DFT results

| Compound | Space group | Theory | Result |
|---|---|---|---|
| K3Ca2TcO6 | C2/m | DFT (r2SCAN) | ⟨q_Bader⟩(K) 0.81 e; ⟨q_Bader⟩(Ca) 1.55 e; ⟨q_Bader⟩(Tc) 2.27 e; ⟨q_Bader⟩(O) -1.30 e |
| LaNiZn2Ga | Imm2 | DFT (r2SCAN) | free-carrier plasma frequency 4.64 eV; root-mean-square Fermi velocity 4.39 ×10⁵ m/s; product of electrical resistivity ρ and carrier mean free path λ 10.9 ×10⁻¹⁶ Ω m²; min. plasma freq. 3.52 eV; highest plasma frequency ωp in any direction 5.19 eV; figure of merit ρλ along the optimal transport axis 8.93 ×10⁻¹⁶ Ω m² |
| Rb2GaB5O10·4H2O | C2221 | DFT (r2SCAN) | electron effective mass along the a axis 0.56 m₀; electron effective mass along [010] 0.58 m₀; electron effective mass along [001] 0.62 m₀ |
| ZrNbB3 | Cmcm | DFT (r2SCAN) | bulk modulus B0 257 GPa |
| Cs2CuCl2F4 | I4/mmm | hybrid DFT (HSE06) | theoretical minimum direct band gap 2.69 eV |
| Ag12Ga6Al | R-3 | DFT (r2SCAN) | occupation n_4d per Ag atom 9.8; occupied Ag 4d band centre relative to EF -5.31 eV; occupation n_4s per Ga atom 1.4; occupied Ga 4s band centre relative to EF -6.19 eV; occupation n_4p per Ga atom 2.4; occupied Ga 4p band centre relative to EF -3.80 eV |
| Sm2SCl4 | C2/c | DFT (r2SCAN) | electron effective mass mn* (density of states) 4.0 m₀; conduction band effective density of states Nc at 300 K 2e+20 cm^-3; energy offset of the second conduction band from the first 0.00 eV; mh* 3.3 m₀; mdh* 5.4 m₀; valence-band effective DOS at 300 K 3.1e+20 cm^-3 |
| Mn2GaAl | Pmmm | DFT (r2SCAN) | occupation n_3p per Al atom 2.5; occupied Al 3p band centre relative to EF -3.74 eV |